First-principles data

When the band of the umbrella of CH3 bonded to Si (3 modes per cell) at the reacting site before the step O-SiMe3* + Si2Cl6 → O-Si(SiCl3)Cl2* + SiMe3Cl (earlier: SiMe3(NMe2) binds at O-H and loses NMe2 as HNMe2; SiCl3 = trichlorosilyl) on α-cristobalite SiO2(101) slab bearing 4.9 single silanols (≡Si-OH) per square nanometer of surface (cell area 1.6 nm²) is calculated with r2SCAN+rVV10 (remark: not checked against measurements), the I_IR per cell (E ⊥ surface) is 19 km/mol.